disilicon carbide (P2/m) by HSE06 hybrid DFT → electronic DOS in a window of about ±0.4 eV centered on the Fermi energy 0.085 states/eV per atom